Computed values

Co₃MoSi₈ (Cmmm, #65) | r²SCAN+rVV10 | theoretical band gap 0.0 eV
R8 Ge, (112̄0) in-plane biaxial strain of -2.25%, no out-of-plane cell relaxation | Tersoff (force field) (remark: doubtful) | mean in-plane stress, positive in tension -2.183 GPa
Cr₃NaO₂F₆ (P2₁/c, #14) | PBE+U | volume 12 Å³/atom
NbBiTe₅ (Pm, #6) | PET-OMat-S (machine-learned potential) | energy of formation 0.0 eV/atom
CeSrO₃ (P3m1, #156), -1% biaxial strain parallel to (0001) | PBEsol+U | theoretical smallest direct gap 2.444 eV
Zr2GeSiO8 (I-4), -1% uniaxial strain along [100] | DFT (LDA) (remark: doubtful) | mean electron mass 1.63 m_e
Sn₂GeSiO₈ (P1, #1) | DFT-r2SCAN | energy of formation -2.0 eV/atom
C15 Ni₂Ca (Fd3̄m, #227) | PET-OMat-S (machine-learned potential) | volume 15 Å³/atom